DFT results

Formula & Case & Functional & Remark & Result \\
\hline
Q³ α-cristobalite SiO2(101) surface (4.9 SiOH nm⁻²) & band of the O-H stretch of weakly hydrogen-bonded OH bonded to Si and Zn (one mode per cell) at the reacting site before the step Zn-O-H* + HfCl4 → Zn-O-HfCl3* + HCl (earlier: ZnMe2 binds at O-H and loses Me as CH4, then H2O replaces the grafted group's Me with OH, releasing CH4), 1.6 nm² per periodic cell & PBEsol & not checked against measurements & infrared intensity per cell for polarization perpendicular to the surface 0.0 km/mol \\
clean Si(001)-2×1 & band of the Si-H stretch of SiH bonded to two Cl and Ge (one mode per cell) at the reacting site after the step SiH2Cl2(g) → SiHCl2* + H* (at the two atoms of one dimer (bare Si and bare Ge)), 2.4 nm² cell & r2SCAN+rVV10 & not checked against measurements; the product may have lower forms & infrared intensity per cell for polarization perpendicular to the surface 0.4 km/mol \\
β-Si3N4(0001) with 6.0 NH2/nm² and 6.0 NH/nm² & band of the Hf-N stretch of N bonded to two C and Hf (one mode per cell) at the reacting site before the step N-Hf(NH2)(NEtMe)2* + NH3 → N-Hf(NH2)2(NEtMe)* + HNEtMe (earlier: Hf(NEtMe)4 binds at N-H and loses NEtMe as HNEtMe, then NH3 replaces the grafted group's NEtMe with NH2, releasing HNEtMe), 1.5 nm² per periodic cell & rev-vdW-DF2 & not checked against measurements; less sure, as it couples to atoms that were held & infrared intensity per cell for polarization perpendicular to the surface 0.0 km/mol \\
clean Ru(0001) surface & band of the C-C stretch of CH3 bonded to C (the 3rd highest in wavenumber of 4 such; one mode per cell) at the reacting site after the step SiH3(NiPr2) → SiH3* + NiPr2*, 1.0 nm² per periodic cell & rev-vdW-DF2 & not checked against measurements; the product may have lower forms & infrared intensity per cell for polarization perpendicular to the surface 0.0 km/mol \\
InGaZnO4 (amorphous, surface OH: 6.9 nm⁻²) & band of the antisymmetric Mo-O stretch of O bonded to Mo (one mode per cell) at the reacting site before the step O-MoO2Cl* + H2O → O-MoO2(OH)* + HCl (earlier: MoO2Cl2 binds at O-H and loses Cl as HCl), 1.2 nm² per periodic cell & rev-vdW-DF2 & not checked against measurements; one small patch, and a learned potential made the glass & infrared intensity per cell for polarization perpendicular to the surface 29 km/mol \\
Ge(100)-(2×1), with one H on each dimer atom & band of the C-H stretch of CH3 bonded to N (the lower in wavenumber of 2 such; one mode per cell) at the reacting site after the step Ge-H* + Hf(NEtMe)4 → Ge-NEtMe* + HfH(NEtMe)3, 1.3 nm² cell & PBEsol & not checked against measurements; the product may have lower forms; rough, from few k-points & sum of the two in-plane components of the infrared intensity per cell 87 km/mol \\
iridium(111) carrying a quarter monolayer of oxygen in fcc hollows, (2×2) & band of the bend of CH bonded to two C and Ru (mixed with the C-C stretch of CH bonded to two C and Ru; the 5th highest in wavenumber of 7 such; 7 modes per cell) at the reacting site after the step RuCp2 → C10H9Ru* + H* (RuCp2 dissociates at a C-H bond of a ring), 1.0 nm² per periodic cell & PBEsol & not checked against measurements; the product may have lower forms & infrared intensity per cell for polarization perpendicular to the surface 4.3 km/mol \\
hydroxylated α-Al2O3(0001) slab bearing 15.3 bridging OH per square nanometer of surface & band of the symmetric C-H stretch of CH2 bonded to two C (one mode per cell) at the reacting site after the step O-H* + Ru(EtCp)2 → O-Ru(EtCp)* + EtCpH, 1.4 nm² per periodic cell & rev-vdW-DF2 & not checked against measurements; the product may have lower forms & infrared intensity per cell for polarization perpendicular to the surface 2.3 km/mol \\
hydroxylated m-HfO2(-111) (2.3 terminal OH and 2.3 μ-OH per nm²) & band of the bend of OH bonded to two Hf (mixed with the symmetric Hf-O stretch of OH bonded to two Hf; the 6th highest in wavenumber of 6 such; one mode per cell) at the reacting site after the step O-H* + TaCl5 → O-TaCl4* + HCl, 1.3 nm² per periodic cell & r2SCAN+rVV10 & not checked against measurements; the product may have lower forms; less sure, as it couples to atoms that were held & infrared intensity per cell for polarization perpendicular to the surface 0.8 km/mol \\
clean Mo(110) surface & band of the C-H stretch of CH3 bonded to three Mo (the 2nd highest in wavenumber of 3 such; one mode per cell) at the reacting site after the step InMe3 → InMe2* + Me*, 1.1 nm² per periodic cell & r2SCAN+rVV10 & not checked against measurements; the product may have lower forms & infrared intensity per cell for polarization perpendicular to the surface 0.1 km/mol \\
hydroxylated bixbyite Y2O3(111) surface with 3.1 bridging OH/nm² & band of the rock of CH3 bonded to Si (mixed with the antisymmetric Si-C stretch of CH3 bonded to Si; the 2nd highest in wavenumber of 3 such; 2 modes per cell) at the reacting site after the step O-H* + SiMe3(NMe2) → O-SiMe3* + HNMe2, 1.9 nm² per periodic cell & rev-vdW-DF2 & not checked against measurements; the product may have lower forms & infrared intensity per cell for polarization perpendicular to the surface 6.1 km/mol \\
Si0.5Ge0.5(100)-(2×1), with one H on each dimer atom & band of the bend of SiH bonded to two Ge and Si (mixed with the bend of SiH bonded to three Ge; 5 modes per cell), 1.2 nm² cell & r2SCAN+rVV10 & not checked against measurements; one random arrangement of the alloy & infrared intensity per cell for polarization perpendicular to the surface 0.5 km/mol \\